Simulation summary

| Formula | Space group | Case | Functional | Remark | Result |
|---|---|---|---|---|---|
| alpha-SnO | P4/nmm | vacancy-K pair (V_O–K_Sn), charge +1, atom: Sn with 4 O at 2.14 to 2.50 Å, 4.4 Å from the defect | PBEsol ΔSCF on r2SCAN geometries | such values missed their lab check, which had only other elements | Sn 3d XPS chemical shift relative to the defect-free host 0.23 eV |
| m-HfO2 | - | Sn-La pair (Sn_Hf–La_Hf), charge -1, atom: Sn with 6 O at 1.97 to 2.14 Å, part of the defect | PBEsol ΔSCF on r2SCAN geometries | such values missed their lab check, which had only other elements | Sn 3d XPS chemical shift vs. Sn on the Hf site (q = 0) -0.26 eV |
| zinc-blende GaAs | F-43m | As on Ga's site next to Sn on Ga's site, charge +1, atom: Sn with 4 As at 2.57 to 2.61 Å, part of the defect | PBEsol ΔSCF on r2SCAN geometries | such values missed their lab check, which had only other elements; one k-point can split like atoms by about 0.3 eV | Sn 3d XPS chemical shift vs. Sn on the Ga site (q = +1) -0.19 eV |
| CuAu-type GaInAs2 | - | Sn-C pair (Sn_In–C_As), In and Ga in alternate (001) planes (the real alloy is mostly random), charge 0, atom: Sn with 1 C at 2.21 Å and 3 As at 2.65 to 2.67 Å, part of the defect | PBEsol ΔSCF on r2SCAN geometries | such values missed their lab check, which had only other elements; one k-point can split like atoms by about 0.3 eV | Sn 3d XPS chemical shift vs. Sn on the In site (q = +1) -0.23 eV |